Computed values

r²SCAN+rVV10 predicts that a vacuum-separated HfO2 (011) slab containing 16 cation planes and constructed from the non-centrosymmetric orthorhombic structure (space group Pca2_1) (polar axis along c, clean surfaces, labeled by the as-cut polarization) (remark: not checked against measurements; the film left that phase as it relaxed, and what it became depends on the search; the phase may yet survive in DFT; a lower form may have been missed) has an excess stress per surface in the direction of the 5.22 Å cell edge (positive values tensile) of -9.15 N/m, a surface excess stress per side of the slab, at right angles to the 5.22 Å cell axis (negative if compressive) of 15.71 N/m and an absolute in-plane excess shear stress per surface parallel to the 5.22 Å cell edge of 0.02 N/m.